Computed values

| Formula | Symmetry | System | Functional | Lattice thermal conductivity along c at 300 K by the Boltzmann equation in r2SCAN [W/(m K)] |
|---|---|---|---|---|
| NaPbLaTe3 | Imm2 | temperature: 300 | r2SCAN+rVV10 | 0.88 |
| ThMo6Se2S6 | P-1 | temperature: 300 | r²SCAN | 3.56 |